Calculated properties

Q: What does DFT-LDA give for In7AlP2As6 (Pm) (at 2 GPa)?
A: The atomic volume is 25 Å³/atom.

Task: estimate the SevenNet-0 (machine-learned potential) result for AgAl2Cu (P-6m2, #187) (under biaxial strain of +1% in the (10-10) plane).
Answer: atomic volume 16 Å³/atom

Task: estimate the GGA-PBEsol result for KSe2V (R3m, #160).
Answer: atomic volume 23 Å³/atom

Q: What does PBE+U give for Eu2Ni12P7 (P-6, #174)?
A: The atomic volume is 13 Å³/atom.